single Co adatom on one pseudomorphic layer of Ru grown on Ir(111) / r²SCAN+rVV10 (remark: the added element's arrangement is assumed) / distance to the nearest Ru atom (at its lowest site): 2.40 Å / height above the clean surface's outermost atom (at its lowest site): 1.73 Å / Bader charge (at its lowest site): 0.22 e / magnitude of its Hirshfeld spin moment (at its lowest site): 2.26 μB / energy in the hcp hollow less that in the fcc hollow: -0.207 eV
an O vacancy near the interface of amorphous Al2O3 on monolayer WSe2, 2.5 Å into the amorphous Al2O3 from interface 2, at a site bonded to 3 Al, Fermi level at the VBM of monolayer WSe2, against O2 molecules / HSE06+D3(BJ) (remark: one site in one model; not checked against measurements) / formation energy (charge +1): 6.28 eV / formation energy (charge 0): 6.21 eV
amorphous In-Ga oxide (In:Ga = 1:5), O atom (bonded to 3 Ga; 2.87 Å from the defect) at interstitial H (charge -1; as H on metal; nearest metals Ga at 1.6 Å, Ga at 2.3 Å, Ga at 2.4 Å, Ga at 2.8 Å and Ga at 3.0 Å) / HSE06 on r²SCAN geometries (remark: such values missed their lab check; a learned potential made the glass; usually not the lowest form at this charge) / quadrupole coupling C_Q of ¹⁷O: 5.27 MHz
ordered In₀.₂₅Al₀.₇₅P (P-43m, No. 215), Pt in an interstitial position (Ptᵢ), ordered alloy, at the chemical-potential limit that minimizes the defect formation energy, μ_Pt = -1.34 eV referenced to the element / r²SCAN with HSE06 band edges (remark: a lower state may be missing; the defect may not keep this charge in a larger cell; an unsure finite-size correction; not checked against measurements) / formation energy with Fermi level at valence band top (charge +3): 2.64 eV
monoclinic (P21/c) HfO2 with Sc on 3.12% of the cation sites and V on 3.12% of the cation sites, stress-free, one quasi-random Hf30ScVO64 cell / r²SCAN+rVV10 / mean static permittivity (at fixed strain): 18.9 / lowest principal static permittivity (at fixed strain): 14.8 / middle principal static permittivity (at fixed strain): 20.1 / highest principal static permittivity (at fixed strain): 21.9
Mo (Im-3m), solute Sb on the (110) surface, unreconstructed, with the step along [1-11], on the vicinal (5 4 -1) surface with terraces 11.5 Å wide, one Sb per 8.1 Å of step, with Sb as an adatom on the terrace / DFT (PBEsol) (remark: converged only to about 0.04 eV) / change in the work function from the clean surface's: 0.01 eV
layered hexagonal (held flat) ZnO with Na on 8.33% of the cation sites and Sc on 8.33% of the cation sites, stress-free, one quasi-random Zn40Na4Sc4O48 cell / r²SCAN+rVV10 / volume per cation site: 23.04 Å³ / c/a ratio: 1.284
F-for-O substitution in amorphous Ga-Zn oxide with 1 Ga to every 1 Zn, O site, d(O–Ga) = 1.85, 1.89 Å and d(O–Zn) = 2.12, 2.25 Å in the pristine structure / HSE06 (relaxed in HSE06) (remark: a learned potential made the glass; not checked against measurements; one site in one model) / Fermi level, counted upwards from the conduction band minimum, at which the ion takes two electrons and parts into a neutral O vacancy and a distant ion (charge +1): 0.21 eV
H₂F₃⁻-mediated Si–N bond breaking in the Si(NH₂)F₂-NHSiH₃ cluster model of silicon nitride in water, with 3 extra explicit water molecules and 1 M etchant, via an associative route / ωB97M-V/C-PCM//B3LYP-D4 (remark: this method missed its lab check) / Gibbs energy of the third intermediate relative to the separated reactants (adduct, 25 °C): -30.1 kJ/mol / Gibbs energy of the fourth transition state relative to the separated reactants (3 H transfers, 25 °C): -8.9 kJ/mol / Gibbs energy of the fourth intermediate relative to the separated reactants (adduct, 25 °C): -56.4 kJ/mol / Gibbs energy of the fifth transition state relative to the separated reactants (Si-N breaks, 25 °C): -38.5 kJ/mol / Gibbs energy of the product complex relative to the separated reactants (25 °C): -85.6 kJ/mol
reaction Co(tmeda)Cl2(g) → Co(s) + CH3N(CH3)CHCHN(CH3)CH3(g) + Cl2(g) + H2(g), tmeda: tetramethylethylenediamine / r²SCAN+rVV10//rev-vdW-DF2 (remark: this method missed its lab check, putting depositions too far uphill) / electronic reaction energy: 4.61 eV / reaction free energy with each gas at 1 bar (200 °C): 2.98 eV / reaction free energy with each gas at 1 bar (300 °C): 2.71 eV / reaction free energy with each gas at 1 bar (400 °C): 2.43 eV
tetragonal PbTiO₃, Au in an interstitial position (Auᵢ) / DD-RSH-CAM (remark: this charge state isn't settled) / distance from the Au atom to its nearest neighbour, O (charge +3): 1.96 Å / distance from the Au atom to its nearest neighbour, O (charge +1): 2.09 Å
hexagonal BN, Be–C complex (Be_B–C_N), defect charge 0, spin quantum number S = 1, quasi-C2v symmetry, lattice fixed at experiment / r²SCAN on HSE06 geometries (remark: the ground state is unsure) / net spin on all the B atoms: 0.13 electrons / net spin on all the Be atoms: 0.17 electrons / net spin on all the C atoms: 1.23 electrons / net spin on all the N atoms: 0.47 electrons
hydroxylated monoclinic HfO₂ (-111) facet with 2.3 terminal OH and 2.3 μ-OH groups per nm², surface Hf atom (bonded to 6 O and H; 1.6 Å below the adsorbate-free surface's top heavy atom) beside the adsorbed product of the step O-SiH2(NHtBu)* + H2O → O-SiH2(OH)* + tBuNH2 (earlier: SiH2(NHtBu)2 binds at O-H and loses NHtBu as tBuNH2), adsorbate coverage of 0.76 per nm² / r²SCAN ΔSCF on r²SCAN+rVV10 geometries (remark: its lab check passed, but had no case like this; the product may have lower forms; less sure for a transition metal in a compound) / core-level Hf 4f7/2 binding-energy shift (relative to the substrate's own line): 0.02 eV / initial-state part of the Hf 4f7/2 shift (relative to the substrate's own line): -0.07 eV / final-state (screening) part of the Hf 4f7/2 shift (relative to the substrate's own line): 0.09 eV
amorphous 1:1:2 indium-gallium-zinc oxide, O atom (bonded to 2 In and 1 Ga; 3.40 Å from the defect) at an O vacancy holding two H (charge 0; as two H on metals; the missing O was bonded to 1 Ga and 2 Zn; nearest metals Ga at 1.9 Å, Zn at 1.9 Å, Zn at 2.1 Å, Zn at 3.1 Å and Ga at 3.3 Å) / LAK on r²SCAN geometries (remark: such values missed their lab check; a learned potential made the glass) / quadrupole coupling C_Q of ¹⁷O: 4.75 MHz
amorphous Ga-Zn oxide (Ga:Zn = 2:1), Zn atom (bonded to 4 O; 3.19 Å from the defect) at interstitial H (charge -1; as a hydroxyl; nearest metals Ga at 2.5 Å, Ga at 2.5 Å, Ga at 2.6 Å, Ga at 3.0 Å and Ga at 3.1 Å) / DFT (r2SCAN) (remark: such values missed their lab check; a learned potential made the glass; metals trap two of the electrons; includes a lasting rearrangement of the glass) / quadrupole coupling C_Q of ⁶⁷Zn: 16.0 MHz / field-gradient asymmetry η: 0.87
the gas-phase dissociative ionization e⁻ + Ti(OMe)3(OSiMe3) → Ti(OMe)2(OSiMe3)⁺ + OCH3 + 2 e⁻ / ωB97M-V//ωB97X-D3(BJ) (remark: not checked against measurements) / thermochemical threshold energy at 0 K: 10.59 eV
RuSi (Pm-3m, No. 221), relaxed [100] tensile loading at a fixed hydrostatic pressure of 8 GPa, with the pressurized crystal as the stress and strain reference / DFT (r2SCAN) (remark: past the first instability in r2SCAN) / transverse strain (along [010], at 10% tensile strain): -2.5 % / transverse strain (along [010], at 10.9% tensile strain): -2.8 % / transverse strain (along [010], at 12.5% tensile strain): -3.4 % / transverse strain (along [010], at 15% tensile strain): -4.4 %
amorphous 10:1:1 indium-gallium-zinc oxide, O atom (bonded to 4 In at 2.10 to 2.32 Å), pristine, quenched model 6 / DFT (r2SCAN) (remark: such values missed their lab check; a learned potential made the glass) / quadrupole coupling C_Q of ¹⁷O: -2.30 MHz / field-gradient asymmetry η: 0.60
InN(0001):H, reaction GaH(g) → GaH* (adsorption of a growth species), three out of four top-layer atoms carry H, 1.30 nm² simulation cell / RPBE//r²SCAN+rVV10 (remark: not checked against measurements) / adsorption energy (negative if bound): -1.72 eV
TiN(111) with the next N layer sites fully taken by O and one third of the O capped with H, band of the bend of OH bonded to three Ti (2 modes per cell) at the reacting site before the step O-H* + SiMe3(NMe2) → O-SiMe3* + HNMe2, cell covering 0.9 square nanometres / rev-vdW-DF2 (remark: such values missed their lab check in r2SCAN+rVV10; an idealized termination) / harmonic wavenumber (intensity-weighted mean): 612 cm-1
gaseous NiH(dmap), name: (1-dimethylamino-2-propoxo)hydridonickel / G0W0@ωB97X-D3(BJ)//ωB97X-D3(BJ) (remark: not checked against measurements) / binding energy of occupied level 13 (counted from the highest, with levels of like energy grouped): 12.3 eV / binding energy of occupied level 14 (counted from the highest, with levels of like energy grouped): 12.4 eV / binding energy of occupied level 15 (counted from the highest, with levels of like energy grouped): 12.6 eV / binding energy of occupied level 16 (counted from the highest, with levels of like energy grouped): 12.6 eV / binding energy of occupied level 17 (counted from the highest, with levels of like energy grouped): 12.9 eV / binding energy of occupied level 18 (counted from the highest, with levels of like energy grouped): 13.2 eV
Si₀.₅Ge₀.₅(100)(2×1) with two F per dimer (one on each atom), etch step F2(g) → F (on a further Ge and a further Si) + F (on the site's neighbour Si), with the surface's Ge-Si parted (the first reaction of F2 near the Ge-Si back bond of (*Ge)(*Si)(*SiF)GeF), at a site with one Ge that starts bonded to F at 1.75, Si at 2.40, Si at 2.47 and Ge at 2.44 Å, 1.22 nm² cell / r²SCAN+rVV10 (remark: one random arrangement of the alloy; the saddle may be that of another motion) / F-F distance at the transition state (a bond that the reaction breaks): 1.40 Å
the reaction TaCp2(NH)* → TaCp2N* + H* on N-terminated ε-TaN(10-11) / rev-vdW-DF2 (remark: this method puts whole depositions too far uphill; an adsorbate's ring lies on the surface, and has nearly left its metal) / reaction energy (each species adsorbed separately): -0.49 eV
GaP (space group F-43m) doped with Zn to 1.5×10²¹ cm⁻³ (6.25% substitution of Ga), periodically doped with neutral impurities, r2SCAN cell parameters from before doping, excluding SOC / DFT (r2SCAN) (remark: not checked against measurements) / energy of the conduction valley at L relative to the band edge (undoped host): 0.186 eV / change on doping in the energy of the conduction valley at L relative to the band edge: -0.018 eV / energy of the conduction valley at Γ relative to the band edge (undoped host): 0.485 eV / change on doping in the energy of the conduction valley at Γ relative to the band edge: -0.010 eV